First-principles data

Calculations on SrNi3Ti4O12 [Im-3, #204] with r2SCAN+U shifted to the HSE06 gap yield a refractive index at long wavelengths of 2.36, an electronic permittivity of 5.56, a refractive index at 589 nm of 2.48, a Abbe number of 14, an onset of direct absorption at 1 per μm of 3.28 eV and a calculated onset above band gap of 0.22 eV.

With r2SCAN, we obtain for Zr3Au2Zn9 [Immm] a resistivity times mean free path along worst axis of 25.8 ×10⁻¹⁶ Ω m².